With r2SCAN+rVV10, we obtain for a free-standing (001) film of 6 cation layers cut from monoclinic (P21/c) ZrO2 (2×1 cell, bare, doped with 1 Be for Zr and 1 O vacancy per 54 Å² cell, dopants in the second cation layer) (remark: not checked against measurements) an average bond-vector distortion on doping, cation layer 1 counted from the dopant side of 0.43 Å, an average bond-vector distortion on doping, cation layer 2 counted from the dopant side of 0.81 Å, an average bond-vector distortion on doping, cation layer 3 counted from the dopant side of 0.22 Å, an average bond-vector distortion on doping, cation layer 4 counted from the dopant side of 0.07 Å, an average bond-vector distortion on doping, cation layer 5 counted from the dopant side of 0.04 Å and an average bond-vector distortion on doping, cation layer 6 counted from the dopant side of 0.02 Å.

Calculations on an antipolar o-Hf0.5Zr0.5O2 (001) film (Pbca, freestanding, 6 cation layers thick) (indexed on a 10.0 × 5.2 × 5.1 Å cell, Hf and Zr in alternate planes, bare, doped with 1 Ti for Hf per 53 Å² cell, dopants in the middle layers) with r2SCAN+rVV10 (remark: not checked against measurements) yield a mean change on doping in the bond vectors of cation layer 1, counted from the surface, mean of both faces of 0.01 Å, a mean change on doping in the bond vectors of cation layer 2, counted from the surface, mean of both faces of 0.03 Å and a mean change on doping in the bond vectors of cation layer 3, counted from the surface, mean of both faces of 0.04 Å.